Calculations on Sc3HfC2 (R-3m) with DFT-r2SCAN yield an enthalpy of formation of -0.6 eV atom⁻¹.

With DFT-r2SCAN, we obtain for Mn2AuTe6 (Pbca) a ρ of 7.14 g/cm³, an energy relative to competing phases of 47 meV/atom, a cohesive energy per atom of 2.86 eV atom⁻¹ and an electronic DOS g(E_F) of 0.25 per eV per atom.

Calculations on the (01-12) surface of Ba7Nb2O12 (R32) with DFT-r2SCAN yield a specific surface energy of 0.7 J/m².

With r2SCAN+rVV10, we obtain for RbAt (Pm-3m) a compression modulus of 14 GPa.

With r2SCAN+rVV10, we obtain for Ba4Ge2Te3 (F-43m) a modulus of rigidity of 12 GPa and a modulus of elasticity of 30 GPa.

With DFT-HSE06, we obtain for Ba4Pd2TiO8 (Immm) a magnetic moment per atom of 0.0 Bohr magnetons per atom.

With DFT-r2SCAN, we obtain for the (01-12) surface of Th2ZrO6 (P-3m1) a specific surface energy of 1.0 J/m².

Calculations on Ag23CuS8Br8 (Cm) with r2SCANh yield a volume per atom of 22 Å3/atom.